Calculated properties

N3Ti2Zr in Immm by DFT-PBEsol → DOS within ~0.2 eV of EF 0.400 states/eV per atom
Hf3N4V in R-3m, P = 1.5 GPa by r2SCAN+D3(BJ) → DOS within ~0.2 eV of EF 0.432 states/eV per atom